First-principles data

Calculations on intermetallic FeCo3Ni3 (R3m, no. 160) with MACE-MPA-0 (machine-learned potential) (remark: without LO-TO splitting) yield a highest optical phonon frequency at Γ of 260 cm⁻¹.